Calculated properties

crystal  symmetry  method  result
mercury(II) sulfate (HgSO4)  Pmn2_1  PBEsol  magnetization M 0.0 μ_B/atom
Ba2CuLiTe4  P-4m2  r2SCAN, from the optical spectrum  intraband plasma frequency 4.36 eV